Compound  Space group  Method  Result
In6WO12  No. 148  an optimally tuned hybrid (PBE-based, with a spin-orbit correction)  theoretical excess of the least direct gap over the band gap, by the optimally tuned hybrid 0.00 eV
strontium silicofluoride (SrSiF6)  No. 166  an optimally tuned hybrid (PBE-based, with a spin-orbit correction)  theoretical excess of the least direct gap over the band gap, by the optimally tuned hybrid 0.00 eV
SrGeTeO6  No. 149  an optimally tuned hybrid (PBE-based, with a spin-orbit correction)  theoretical excess of the least direct gap over the band gap, by the optimally tuned hybrid 0.17 eV
rock-salt burnt lime  No. 225  an optimally tuned hybrid (PBE-based)  theoretical excess of the least direct gap over the band gap, by the optimally tuned hybrid 0.43 eV; tuned share of exact exchange at short range 28.1 %; spread of the Wannier function that it's tuned on 1.14 Å²
Ba4Zr3O10  No. 139  an optimally tuned hybrid (PBE-based, with a spin-orbit correction)  theoretical excess of the least direct gap over the band gap, by the optimally tuned hybrid 0.16 eV
MgZnTeS  R3m  an optimally tuned hybrid (PBE-based, with a spin-orbit correction)  theoretical excess of the least direct gap over the band gap, by the optimally tuned hybrid 0.00 eV
wittichenite-type Cu3SbS3  -  an optimally tuned hybrid (PBE-based, with a spin-orbit correction)  theoretical excess of the least direct gap over the band gap, by the optimally tuned hybrid 0.16 eV
chalcopyrite BeSnAs2  No. 122  an optimally tuned hybrid (PBE-based, with a spin-orbit correction)  theoretical excess of the least direct gap over the band gap, by the optimally tuned hybrid 0.22 eV
MgZnGe2As4  No. 82  an optimally tuned hybrid (PBE-based, with a spin-orbit correction)  theoretical excess of the least direct gap over the band gap, by the optimally tuned hybrid 0.00 eV
BaY2S4  No. 62  an optimally tuned hybrid (PBE-based, with a spin-orbit correction)  theoretical excess of the least direct gap over the band gap, by the optimally tuned hybrid 0.00 eV
Ga2GeTe  No. 122  an optimally tuned hybrid (PBE-based, with a spin-orbit correction)  theoretical excess of the least direct gap over the band gap, by the optimally tuned hybrid 0.00 eV
stannous hydroxychloride (Sn(OH)Cl)  No. 12  an optimally tuned hybrid (PBE-based, with a spin-orbit correction)  theoretical excess of the least direct gap over the band gap, by the optimally tuned hybrid 0.04 eV